{"formula": "tetragonal RbMgAuTe₂", "sg": "I-4m2", "xc": "DD-RSH-CAM", "calculated Eg [eV]": 1.96}
{"formula": "triclinic Co₂PdSe₄", "sg": "P-1", "case": "C2/m-ordered", "xc": "r2SCAN meta-GGA", "calculated Eg [eV]": 0.00}
{"formula": "Al2Ni", "sg": "I4/mcm", "xc": "HSE06 hybrid DFT", "calculated Eg [eV]": 0.00}
{"formula": "triclinic C₁₈H₈B₂N₄O₄", "sg": "P-1", "case": "under an applied pressure of 2 GPa", "xc": "r²SCAN+D3(BJ)", "calculated Eg [eV]": 0.44}
{"formula": "TiCrP", "sg": "P-62m", "xc": "HSEsol", "calculated Eg [eV]": 0.00}
{"formula": "hexagonal lanthanum oxysulfide", "case": "uniaxially strained by -3% along [1-100]", "xc": "MS2", "calculated Eg [eV]": 3.19}
{"formula": "tetragonal ordered TiIn₀.₅Al₀.₅", "sg": "P4/mmm", "case": "(100)-plane biaxial strain: +1.6%", "xc": "HSE06 hybrid DFT", "calculated Eg [eV]": 0.00}
{"formula": "monoclinic Mn₄P₃", "sg": "C2/m", "case": "in the unit cell of Mn₄As₃", "xc": "HISS", "calculated Eg [eV]": 0.00}
{"formula": "monoclinic NaP₃O₈", "sg": "C2/m", "xc": "GW (G0W0 from HSE06)", "calculated Eg [eV]": 8.66}
{"formula": "ferroelectric orthorhombic hafnium oxide", "case": "applied [010]–[001] shear of +2.25%", "xc": "optB88-vdW", "calculated Eg [eV]": 4.37, "experimental value": "unstrained HfO2 (phase not stated): band gap = 5.8 eV (approximate)"}
{"formula": "hexagonal BaMg₆Ag₄", "sg": "P-6m2", "xc": "vdW-DF-cx", "calculated Eg [eV]": 0.00}
{"formula": "trigonal LaCuCdAs₂", "sg": "P3m1", "xc": "HSE06 hybrid DFT", "calculated Eg [eV]": 0.62}
{"formula": "hexagonal Y₃Co₂In₃", "sg": "P-62m", "xc": "HISS", "calculated Eg [eV]": 0.00}
{"formula": "Ag3BiO4", "sg": "I-42m", "xc": "r²SCAN+rVV10", "calculated Eg [eV]": 0.00}
{"formula": "rhombohedral Al₄Te₂SeS", "sg": "R3m", "xc": "r²SCAN+rVV10", "calculated Eg [eV]": 1.30}
{"formula": "tetragonal Fr₂AsOF₅", "sg": "I4mm", "case": "under an applied pressure of 3 GPa", "xc": "r²SCAN+D3(BJ)", "calculated Eg [eV]": 3.95}
{"formula": "rhombohedral Rb₃KIn₄Bi₄H₄", "sg": "R3m", "case": "in the unit cell of Rb₃KIn₄Sb₄H₄", "xc": "HSE06 hybrid DFT", "calculated Eg [eV]": 0.62}
{"formula": "Ba2ZnBi2", "sg": "Ibam", "case": "+2.4% uniaxial strain along [010]", "xc": "HSE06 hybrid DFT", "calculated Eg [eV]": 0.62}
{"formula": "rhombohedral ZnGa₂SnO₆", "sg": "R3", "xc": "DFT-LDA", "calculated Eg [eV]": 1.84}
{"formula": "trigonal CsGaCdCl₆", "sg": "P312", "xc": "HSE06 hybrid DFT", "calculated Eg [eV]": 5.03}
{"formula": "MnIrCoAl", "sg": "P42/mmc", "xc": "HSE06 hybrid DFT", "calculated Eg [eV]": 0.00}
{"formula": "monoclinic Rb₂TeBr₂Cl₂I₂", "sg": "C2/m", "case": "uniaxially strained by -3% along [010]", "xc": "GW (G0W0 from PBEsol)", "calculated Eg [eV]": 3.27}
{"formula": "ε-tellurium tetraiodide", "case": "uniaxially strained by +0.75% along [001]", "xc": "r²SCAN+D3(BJ)", "calculated Eg [eV]": 1.81}
{"formula": "trigonal Zr₃S₃Se₂Te", "sg": "P3m1", "case": "(0001)-plane biaxial strain: -1.6%", "xc": "vdW-DF-C09", "calculated Eg [eV]": 0.00}